Computed values

compound & space group & case & functional & result \\
\hline
Li$_2$UPuN$_4$ & I$\bar{4}$m2 & - & HSE & computed minimum direct band gap 2.30 eV \\
C$_{19}$H$_{14}$Cl$_2$O$_2$ & P$\bar{1}$ & - & r2SCAN+rVV10 & computed band-gap energy 3.65 eV \\
BaCeSe4 & C2/m & - & r2SCAN+rVV10 & DOS at the Fermi level 0.53 per eV per atom \\
Ba2SrIn2 & P-3m1 & - & r²SCAN & average volume per atom 43.1 A^3/atom \\
W & Im-3m & - & r²SCAN & interband imaginary permittivity ε″ at 0.5 eV 16; interband imaginary permittivity ε″ at 0.75 eV 27; interband imaginary permittivity ε″ at 1 eV 20; interband imaginary permittivity ε″ at 1.25 eV 16; interband imaginary permittivity ε″ at 1.5 eV 18; interband imaginary permittivity ε″ at 2 eV 25 \\
Ca$_3$NiGe$_3$ & C2/m & - & r²SCAN & Ni–Ge nearest-neighbor distance 2.44 Å; distance between nearest germanium atoms 2.57 Å; Ca–Ge nearest-neighbor distance 2.96 Å \\
Rh$_2$CoGa & P4/mmm & - & r²SCAN & formation energy -0.34 eV atom⁻¹ \\
V$_2$CuGa & Pmmm & - & r²SCAN & L* (CIELAB colour) 79; CIE 1976 a* coordinate -2; CIELAB yellow-blue coordinate b* -3; chroma in the CIE L*a*b* colour space 3 \\
VPtB & Cmcm & - & r²SCAN & formation energy -0.67 eV atom⁻¹ \\
TiV$_7$O$_{12}$ & P1 & - & r2SCAN+U shifted to the HSE06 gap & 589 nm refractive index for polarization 24° off the c-axis 2.40; refractive index at 589 nm for light polarized almost perpendicular to the bc plane 2.69; index of refraction at 589 nm along a principal axis tilted 31° from b 2.71 \\
V$_2$MoRh & P4/mmm & - & r²SCAN & average volume per atom 13.9 A^3/atom \\
MnIn$_2$Se$_3$S & P1 & - & r2SCAN+rVV10 & density of states effective mass for electrons 0.23 m0; 300 K effective density of conduction-band states N$_C$ 2.8e+18 cm^-3; CB1–CB2 separation within the CBM spin channel 0.77 eV; effective mass of a hole (m*$_h$) 1.3 m0; hole DOS effective mass 2.3 m0; effective density of states for holes at T = 300 K 8.5e+19 cm^-3 \\
Ca$_2$PdAg$_3$ & Cm & - & r²SCAN & interband imaginary permittivity ε″ at 0.5 eV 57; interband imaginary permittivity ε″ at 0.75 eV 27; interband imaginary permittivity ε″ at 1 eV 20; interband imaginary permittivity ε″ at 1.25 eV 18; interband imaginary permittivity ε″ at 1.5 eV 19; interband imaginary permittivity ε″ at 2 eV 13 \\
Ti2Pd3Au6 & C2/m & - & r²SCAN & plasma frequency 2.92 eV; v$_F$,rms 3.49 ×10⁵ m/s; bulk resistivity × electron mean free path 21.3 ×10⁻¹⁶ Ω m²; minimum unscreened plasma frequency 2.53 eV; maximum Drude plasma frequency 3.21 eV; resistivity × MFP along the best axis 18.4 ×10⁻¹⁶ Ω m² \\
Ir$_2$SnP & P2$_1$/c & Ir-193 Moessbauer spectrometry & r²SCAN & average isomer shift relative to Ir metal -0.69 mm/s \\
PtAg$_5$ & Cm & - & r²SCAN & DOS at the Fermi level 0.31 per eV per atom \\
TaFeSi & P$\bar{6}$2m & - & r²SCAN & mean Bader atomic volume of tantalum 13.8 Å^3; mean Bader atomic volume of iron 12.0 Å^3; mean Bader atomic volume of silicon 15.1 Å^3 \\
BeGa2S4 & I-42m & - & r²SCAN & formation energy -0.95 eV atom⁻¹ \\
Cr3Ir5 & I4/mmm & - & r²SCAN & largest local spin moment inside an integration sphere 2.64 μ_B \\
Pd4Pt3Cu2 & C2/m & - & r²SCAN & optical absorption per unit volume of a small spherical particle in water between 400 and 700 nm 15 μm²/μm³; optical absorption per unit volume of a small spherical particle in water between 700 and 1350 nm 2.5 μm²/μm³ \\
Y$_5$Pd$_2$In & I4/mcm & - & r²SCAN & yttrium 4d occupation number per atom 1.9; DOS-weighted average of E − E$_F$ over occupied Y 4d states -1.71 eV; palladium 4d occupation number per atom 9.3; DOS-weighted average of E − E$_F$ over occupied Pd 4d states -3.59 eV; indium 5s occupation number per atom 1.2; DOS-weighted average of E − E$_F$ over occupied In 5s states -5.72 eV \\
Mg$_4$AgZn & I422 & - & r²SCAN & ε$_1$ at 633 nm -27; ε$_2$ at 633 nm 11 \\
Mg2Hf3Zn2 & Cmmm & - & r²SCAN & Hf-5d N(E$_F$) per eV per Hf atom 0.89; Zn-3d N(E$_F$) per eV per Zn atom 0.008 \\
BaCu3Si2 & C2/m & - & r²SCAN & Ba-5d N(E$_F$) per eV per Ba atom 0.36; Cu-3d N(E$_F$) per eV per Cu atom 0.12; Si-3p N(E$_F$) per eV per Si atom 0.45 \\